DFT results

NbV₃C₂ in Imma, No. 74 | r2SCAN | volume 12 Å³ per atom
Ni₂InSb in P6̄m2, No. 187 | r2SCAN | formation energy -0.2 eV per atom
HgBe₂Te₃ in Pmn2₁, No. 31, interstitial H | the study of a defect (r2SCAN+rVV10, against HSE06's band edges) | defect's formation energy in mid-gap, under the growth that favours it 1.19 eV
La₂BiO₂ in Cmme, No. 67, (102) surface plane | r2SCAN | surface energy 0.7 J/m²
KSr₃N₈ in P4/nmm, No. 129 | r2SCAN+rVV10 | largest atomic moment 0.26 μB | magnetisation 0.00 T | size of the spin polarisation at Fermi level 0.00 %
RbTl₂I₃ in P3̄m1, No. 164, Te dopant on an I site | r2SCAN, against HSE06's band edges | defect's donor level, below the conduction-band bottom 2.12 eV | defect's acceptor level, above the valence-band top 1.08 eV | defect's deepest level, from the nearer band edge 1.08 eV
LiNbO3-type FeScO₃ | PBEsol | density 4.67 g/cm³ | energy above competing phases 55 meV/atom
ZnP2 in I41/amd | HSE06 | density 3.66 g/cm³ [experiment: ZnP2 (β, monoclinic, P21/c): density 3.55 g/cm³]
LaI₂Cl in Cmcm, No. 63 | r2SCAN+rVV10 | density 4.89 g/cm³ | energy above competing phases 29 meV/atom | cohesive energy 4.23 eV/atom
Mg₄PtF₁₂ in P2₁2₁2, No. 18 | HSE06 | computed band gap 4.6 eV
Y₂AcS₄ in Cmcm, No. 63, (131) surface plane | PBEsol | surface energy 0.8 J/m²
Lu₃AlO₆ in Cmc2₁, No. 36, (110) surface plane | r2SCAN | surface energy 1.2 J/m²
Mg₂Ni₃Pt in P6₃/mmc, No. 194, compare: mixture | BEEF-vdW | formation energy in BEEF-vdW -0.358 eV per atom | spread of the formation energy over BEEF-vdW's ensemble 0.097 eV per atom | spread of the energy above the mixture of its competing phases 37 meV per atom | share of the ensemble in which it lies below the mixture of its competing phases 19 %
YMg₇ in Cmcm, No. 63 | r2SCAN | net magnetic moment 0.0 μB per atom
Ni₄B₃ in C222₁, No. 20, (113) surface plane, spin polarization neglected | r2SCAN | surface energy 2.3 J/m²
MgAl₂Te₄ in Pna2₁, No. 33, start: r²SCAN | GW (G0W0 from r2SCAN) | computed band gap 3.1 eV
NaLa2FeO6 in P21/c, element: O | r2SCAN+U | energy of a vacancy of O in a face 0.19 eV
Bi₂Al₄O₉ in Pbam, No. 55 | HSE06 | net magnetic moment 0.0 μB per atom
MoO₃ (molybdenum(VI) oxide) in P2₁2₁2₁, No. 19 | r2SCAN | shear modulus 40 GPa | Young's modulus 89 GPa
La₃Co₄Si₄Cl in I4̄m2, No. 119 | r2SCAN | mean surface energy of the equilibrium shape 0.87 J/m² | share of the equilibrium shape on its main form of face 53 % | flatness of the equilibrium shape 2.76 | elongation of the equilibrium shape 1 | sphericity of the equilibrium shape 0.79 | formation energy of a 5 nm particle -0.736 eV per atom
Y₂Te₃O₁₂ in Pbcn, No. 60, (011) surface plane | r2SCAN | surface energy 0.7 J/m²
La₄O₄NF in P2/m, No. 10 | G0W0 from r2SCAN | computed band gap by G0W0 3.43 eV
BaB₂O₄ (barium borate) in Pbcn, No. 60 | HSE06 | computed band gap 6.5 eV [experiment: BaB2O4 (β, R3c): band gap 6.2 eV]
HfZr₂C₃ in P3̄m1, No. 164, dilute Cu impurity | r2SCAN | heat of solution of Cu 1.79 eV | heat of solution of Cu at saturation 1.82 eV | change of volume by one atom of Cu 9.9 Å³ | excess of the heat at saturation over that from the element 0.03 eV